First-principles data

Crystal & Case & Method & Mixing energy relative to isostructural TiSn2S6 and TiZr2S6 sheets [meV atom⁻¹] \\
\hline
TiZrSnS6 & sheet & PET-OMAD-S (machine-learned potential) & 13.18 \\